Within DFT-r2SCAN, AM-1 (Na2TiSi4O11·2H2O) is found to have an rms displacement of Na along c at 298 K of 0.124 Å, a root mean square atomic displacement (Na, ⊥ c, 298 K) of 0.133 Å, an rms displacement of Ti along c at 298 K of 0.099 Å, a root mean square atomic displacement (Ti, ⊥ c, 298 K) of 0.072 Å, an rms displacement of H along c at 298 K of 0.204 Å and a root mean square atomic displacement (H, ⊥ c, 298 K) of 0.208 Å.